{"formula": "SiH3I adsorbed on Si-terminated CoSi2(111)", "xc": "RPBE//rev-vdW-DF2", "remark": "the same calculation in rev-vdW-DF2 missed its lab check", "adsorption energy E_ads (negative = bound) [eV]": 0.16, "formation energy relative to SiH4(g), HI(g) and H2(g) [eV]": -0.45}
{"formula": "amorphous In-Ga-Zn oxide (In:Ga:Zn = 1:2:1)", "case": "18 In atoms, defect-free, quenched sample 2", "xc": "r²SCAN", "remark": "such values missed their lab check, which had only other elements; a learned potential made the glass", "mean absolute ¹¹⁵In quadrupolar coupling constant C_Q over all sites [MHz]": 216, "mean absolute ¹¹⁵In quadrupolar coupling constant C_Q over the 10 sites coordinated by 5 O atoms [MHz]": 226, "mean absolute ¹¹⁵In quadrupolar coupling constant C_Q over the 6 sites coordinated by 6 O atoms [MHz]": 186}
{"formula": "SiH4 adspecies on the Si termination of NbSi2(10-12)", "xc": "rev-vdW-DF2", "remark": "this method missed its lab check on binding energies; some starts fell apart, so it may be short-lived", "G_ads (harmonic), 10 Pa, 200 °C [eV]": 0.30, "G_ads (harmonic), 10 Pa, 300 °C [eV]": 0.54, "G_ads (harmonic), 10 Pa, 400 °C [eV]": 0.78}
{"formula": "amorphous WO3 with 4.1 OH/nm² (model of the native oxide on W)", "case": "reaction O-[C3H9Si]* + MoCl5 → O-MoCl4* + [C3H9Si]Cl at a full inhibitor layer of (dimethylamino)trimethylsilane (bound by SiMe3(NMe2) + H* → SiC3H9* + C2H7N; 2.7 per nm²), less one molecule per cell,, 1.46 nm² supercell", "xc": "optB88-vdW//r2SCAN+rVV10", "remark": "not checked against measurements; one patch of a glass that a learned potential made", "reaction energy from the separated reactants to the adsorbed products [eV]": 0.01}
{"formula": "V_O near the orthorhombic Hf0.5Zr0.5O2(100)/amorphous SiO2 interface", "case": "0.7 Å into the orthorhombic Hf0.5Zr0.5O2 from interface 1, total charge 0, reaction: the O vacancy + H2 → 2 H on its cations", "xc": "r2SCAN+rVV10", "remark": "one path at one site in one model; the start was held apart, and is no minimum; the H2 is bound to the site; not checked against measurements", "relative energy of the initial state (zero: separated neutral site and H2 gas molecule) [eV]": 0.52}
{"formula": "copper", "sg": "Fm-3m", "case": "interstitial He diffusion", "xc": "r2SCAN+rVV10 + harmonic transition-state theory on rescaled r2SCAN geometries and vibrations", "remark": "not checked against measurements; rough, as the barrier is comparable to kT; most of the impurity would be trapped at vacancies, so a measured diffusivity would be lower", "log10 diffusivity (m²/s, T = 100 °C)": -7.7, "log10 diffusivity (m²/s, T = 400 °C)": -7.2, "log10 diffusivity (m²/s, T = 800 °C)": -7.0, "diffusion E_a (local Arrhenius slope, 400 °C) [eV]": 0.07, "log10 of the diffusion pre-exponential factor D_0 (m²/s) at 400 °C": -6.7}
{"formula": "amorphous indium gallium zinc oxide with an atomic ratio of In:Ga:Zn = 4:2:3", "case": "In atom (bonded to 6 O; 3.79 Å from the defect) at an O vacancy holding one H (charge -1; as H on metal; the missing O was bonded to 1 In, 1 Ga and 1 Zn; nearest metals Ga at 1.4 Å, In at 1.8 Å, Zn at 2.2 Å, In at 3.2 Å and Zn at 3.3 Å)", "xc": "HSE06 on r2SCAN geometries", "remark": "such values missed their lab check, which had only other elements; a learned potential made the glass; it may ionize in a larger cell; metals trap two of the electrons, and in HSE06 such forms are almost never as stable as charge +1", "indium-115 quadrupolar coupling C_Q [MHz]": 244}
{"formula": "HfZrO4", "sg": "Pc", "case": "Mg on Hf's site, net spin 1 μB at charge +1 and 0 μB at charge 0, in a metastable form at charge 0", "xc": "HSE", "remark": "the same atoms are lower as another defect; the host also self-traps holes; such energies were too low in their lab check", "vertical photoionisation energy for hole release from charge state +1 [eV]": 2.32}
{"formula": "adsorbate-free Co(0001) surface", "case": "ordered monolayer of the thiol C12H23F3S (R-SH → RS* + ½ H2, R = 12,12,12-trifluorododecyl)", "xc": "BEEF-vdW on rev-vdW-DF2 geometries", "remark": "not checked against measurements; a small difference, which magnifies errors", "reaction energy per additional molecule as coverage goes from 3.17 to 3.81 nm⁻² (negative if favourable) [eV]": -1.9, "reaction energy per additional molecule as coverage goes from 3.81 to 4.76 nm⁻² (negative if favourable) [eV]": -2.0}
{"formula": "gold", "sg": "Fm-3m", "case": "exchange of a solute Mn atom with a neighboring Au vacancy, hop length 2.92 Å, hop vector (0, 0.5, 0.5) in units of the lattice vectors a, b, c", "xc": "r²SCAN", "remark": "not checked against measurements", "migration barrier [eV]": 0.55}
{"formula": "production of O2⁻ plus CF3 by dissociative attachment of a free electron to vapor-phase CF3OO", "case": "parent molecule: trifluoromethylperoxyl radical", "xc": "PBE0-D3(BJ)//ωB97X-D3(BJ)", "remark": "not checked against measurements", "thermodynamic threshold (T = 0 K) [eV]": 1.25}
{"formula": "ordered In0.125Al0.875N", "sg": "Cm", "case": "Ru-for-Al substitution (Ru_Al), ordered compound, not a random alloy, Wyckoff site 4b, 4 × N at d_avg = 1.90 Å", "xc": "r²SCAN", "remark": "the spin is unsure", "on-site magnetic moment of Ru in the +2 charge state, integrated over the PAW sphere [μB]": 0.62, "on-site magnetic moment of Ru in the 0 charge state, integrated over the PAW sphere [μB]": 0.69, "on-site magnetic moment of Ru in the -2 charge state, integrated over the PAW sphere [μB]": 2.19}
{"formula": "2H-molybdenum disulfide", "sg": "P6_3/mmc", "case": "Mg-for-Mo substitution (Mg_Mo), chemical potentials referenced to the elemental phases", "xc": "rev-vdW-DF2 with HSE06 band edges", "remark": "not checked against measurements", "defect formation energy E^f for a mid-gap Fermi level [eV]": 3.05, "most stable charge state with the Fermi level at midgap [e]": -1}
{"formula": "WSi2(112) (tetragonal, Si termination) with I on one top-plane Si site", "case": "relaxed I position: off-site", "xc": "rev-vdW-DF2", "remark": "this method missed its lab check on pure metals", "energy to replace one silicon atom with iodine, referred to gaseous HI less half a molecule of H2 and to solid silicon [eV]": -0.90, "energy of the impurity at this site relative to the same kind of site 4.4 Å deep (negative means more stable here) [eV]": -4.92}
{"formula": "process ZnCl2(C2H4)(g) + e⁻ → ZnCl(C2H4)(g) + Cl⁺(g) + 2e⁻", "xc": "PBE0-D3(BJ)//ωB97X-D3(BJ)", "remark": "not checked against measurements", "thermodynamic threshold (T = 0 K) [eV]": 17.04}
{"formula": "W(110) (clean surface)", "case": "reaction pyridine → C5H4N* + H* (by C-H scission), cell footprint 1.13 nm², gas pressure set to 10 Pa", "xc": "transition-state theory on rev-vdW-DF2//r2SCAN+rVV10", "remark": "this method missed its lab check on sticking probabilities; assumes that the H is carried off", "lg(r_net / s⁻¹) per site, competing pathways excluded, T = 150 °C": 4.5, "lg(r_net / s⁻¹) per site, competing pathways excluded, T = 250 °C": 4.4, "lg(r_net / s⁻¹) per site, competing pathways excluded, T = 350 °C": 4.4, "lg(r_net / s⁻¹) per site, competing pathways excluded, T = 450 °C": 4.3}
{"formula": "the gas-phase reaction Sc(dmae)3 → Sc(dmae)2 + dmae", "case": "dmae: 2-dimethylaminoethoxo", "xc": "PBE0-D3(BJ)", "remark": "not checked against measurements; the functionals disagree widely", "bond-breaking enthalpy at 298 K [kJ/mol]": 493.7, "reaction entropy ΔS_r (298 K, 1 bar) [J/(mol K)]": 232}
{"formula": "an isolated pair of neutral P and Ge atoms", "case": "lowest electronic state found, relative to the separate atoms", "xc": "scalar-relativistic MP2", "remark": "not checked against measurements", "interaction energy at a separation of 0.5 Å [eV]": 953.0, "interaction energy at a separation of 0.6 Å [eV]": 537.1, "interaction energy at a separation of 0.7 Å [eV]": 303.3, "interaction energy at a separation of 0.8 Å [eV]": 180.2, "interaction energy at a separation of 0.9 Å [eV]": 112.6, "interaction energy at a separation of 1 Å [eV]": 72.81}
{"formula": "amorphous indium gallium zinc oxide with an atomic ratio of In:Ga:Zn = 1:3:6", "case": "H atom (neighbours Zn at 1.70 Å (which has 3 O), Zn at 1.75 Å (3 O); nearest O at 2.55 and 2.65 Å) at interstitial H (charge -1; as H on metal; nearest metals Zn at 1.7 Å, Zn at 1.7 Å, Zn at 2.9 Å, Ga at 3.0 Å and Zn at 3.3 Å)", "xc": "HSE06 on r2SCAN geometries", "remark": "such values missed their lab check, which had only other elements; a learned potential made the glass; usually not the lowest form at this charge; includes a lasting rearrangement of the glass", "²H QCC (C_Q) [MHz]": 0.064, "EFG asymmetry parameter η": 0.20}
{"formula": "electron-induced dipolar dissociation of gaseous SiF(NH3) into F⁻ and Si(NH3)⁺", "xc": "ωB97M-V//ωB97X-D3(BJ)", "remark": "not checked against measurements", "thermodynamic threshold (T = 0 K) [eV]": 8.90}
{"formula": "Ce-doped tetragonal Hf0.5Zr0.5O2 (P42/nmc) with 6.25% of the cation sites substituted", "case": "ε_xx = ε_yy = -2% referred to the polar phase's (001) plane, this phase's own lowest-energy orientation, one SQS realization, Hf15Zr15Ce2O64", "xc": "r2SCAN+rVV10", "Born effective charge Z* of Ce (average) [e]": 5.39, "Born effective charge Z* of Hf (average) [e]": 5.37, "Born effective charge Z* of Zr (average) [e]": 5.47, "Born effective charge Z* of O (average) [e]": -2.71}
{"formula": "HF2⁻-mediated Ge–O bond scission in the SiGe model cluster GeH2(SiH3)-OH in water", "case": "1 M etchant, 3 more waters treated explicitly, associative channel", "xc": "r2SCAN-D4/SMD//B3LYP-D4", "remark": "this method missed its lab check; no saddle was found, so a constrained structure stands in for it", "Gibbs free energy of the first transition state (Ge-F bond formation) relative to the separated reactants at 25 °C [kJ/mol]": 46.1, "relative Gibbs energy of TS3 (Ge-O scission, 25 °C, separated reactants = 0) [kJ/mol]": 26.8}
{"formula": "isolated neutral He–Li diatomic system", "case": "head-on approach along the lowest potential curve found, at the stated c.m. energy", "xc": "scalar-relativistic ωB97M-V", "remark": "not checked against measurements", "closest-approach distance at 1 eV [Å]": 1.309, "closest-approach distance at 3 eV [Å]": 1.030, "closest-approach distance at 10 eV [Å]": 0.769, "closest-approach distance at 30 eV [Å]": 0.540, "closest-approach distance at 100 eV [Å]": 0.3024, "closest-approach distance at 300 eV [Å]": 0.151}
{"formula": "N_O in amorphous Ga-Zn oxide (Ga:Zn = 1:1)", "case": "O site with d(O–Ga) = 1.79 Å and d(O–Zn) = 1.90, 1.95 Å in the defect-free cell", "xc": "r²SCAN", "remark": "a learned potential made the glass; not checked against measurements, and a related check on crystals missed; a single hole may be bound too weakly; one site in one model", "(0/-1) level's depth below the conduction band minimum [eV]": 0.55, "(0/-1) level relative to the valence band maximum [eV]": 1.07}
{"formula": "ferroelectric lithium tantalate", "sg": "R3c", "case": "S-for-O substitution (S_O), chemical potentials referenced to the elemental phases", "xc": "rev-vdW-DF2 with HSE06 band edges", "remark": "not checked against measurements", "defect formation energy E^f for a mid-gap Fermi level [eV]": 4.63, "most stable charge state with the Fermi level at midgap [e]": 0.00}
{"formula": "solution-phase reaction C2H4O3 + [MoO4]²⁻ → H2O + [MoO3(C2H2O3)]²⁻ (solvent: water)", "case": "ligand, in any protonation state: glycolate", "xc": "LC-ωPBE-D3(BJ)/SMD//B3LYP-D4 with no outer waters", "remark": "not checked against measurements, and ωB97M-V/SMD's mean absolute error on binding constants is 8.1 log units", "log10(K_eq) at T = 25 °C": 6.2}
{"formula": "Mo(110) (clean surface)", "case": "reaction BuCN → C5H8N* + H* (by C-H scission; BuCN = pentanenitrile), 1.12 nm² supercell", "xc": "RPBE//r2SCAN+rVV10", "remark": "r2SCAN+rVV10 missed its lab check on barriers", "reaction barrier from the adsorbed state [eV]": 1.07, "apparent barrier (transition state vs. separated reactants) [eV]": -0.93}
{"formula": "the gas-phase reaction GaEtCl2 → GaEtCl + Cl", "xc": "a collision-limit estimate on ωB97M-V//PBE0-D3(BJ)", "remark": "not checked against measurements", "upper limit of log10 k∞ (k∞ in s⁻¹) at 200 °C": -29.2, "upper limit of log10 k∞ (k∞ in s⁻¹) at 300 °C": -21.1, "upper limit of log10 k∞ (k∞ in s⁻¹) at 400 °C": -15.3}
{"formula": "2×1-reconstructed Si0.5Ge0.5(100) surface, one F per dimer atom", "case": "etch step F2(g) → F (on a further Ge) + F (on its neighbour Ge and a further Ge), with the surface's Ge-Ge parted (the first reaction of F2 near the Si-Ge back bond of (*Ge)2SiF2; once the site has reacted with 1 F2), at a site where one Ge atom starts bonded to Si at 2.37, Ge at 2.43, Ge at 2.44, Ge at 2.44 Å, 1.22 nm² cell", "xc": "HSE06-D3(BJ)//r2SCAN+rVV10", "remark": "not checked against measurements; one random arrangement of the alloy", "E_ads before reaction (negative = bound) [eV]": -0.04, "reaction energy relative to the separated reactants [eV]": -4.28}
{"formula": "wurtzite zinc oxide", "sg": "P6_3mc", "case": "Ag-for-Zn substitution (Ag_Zn), charge +1, spin 1, about Cs symmetry, nucleus: Zn with 4 O at 1.95 to 2.02 Å, 3.42 Å from the atom with the most spin, mean of 3 alike", "xc": "HSE", "remark": "the isotropic part lacks core polarization", "isotropic part of the zinc-67 hyperfine coupling [MHz]": -4.99, "b(⁶⁷Zn) (hyperfine convention A∥ = a + 2b) [MHz]": -0.50}
{"formula": "amorphous In-Ga-Zn oxide (In:Ga:Zn = 2:1:2)", "case": "Zn atom (bonded to 4 O; 2.63 Å from the defect) at interstitial H (charge -1; as a hydroxyl; nearest metals Zn at 2.4 Å, Zn at 2.4 Å, Zn at 2.6 Å, In at 2.9 Å and In at 3.0 Å)", "xc": "r²SCAN", "remark": "not checked against measurements; a learned potential made the glass; it may ionize in a larger cell; metals trap two of the electrons, and in HSE06 such forms are almost never as stable as charge +1; includes a lasting rearrangement of the glass; without the cell's charged background, about 0.2 eV higher per unit of positive charge; with the core hole its sign may differ", "initial-state Zn 1s binding energy relative to the average for zinc in the defect-free film [eV]": -0.17, "initial-state contribution to the Zn 1s binding energy shift, referenced to the same atom with no defect present [eV]": -0.03}
{"formula": "disilicon dinitride oxide", "sg": "Cmc2_1", "case": "H-O pair (H_i–O_N), charge -1, spin 1/2, about C1 symmetry, nucleus: H with 1 Si at 1.47 Å, part of the defect, 2.75 Å from the atom with the most spin", "xc": "PBEsol on HSE06 geometries", "remark": "this charge is never the stable one", "¹H isotropic hyperfine coupling constant [MHz]": 61.8, "¹H dipolar hyperfine coupling T (A∥ = a_iso + 2T) [MHz]": 3.82, "spin density integrated over the atom's Voronoi cell [electrons]": 0.084}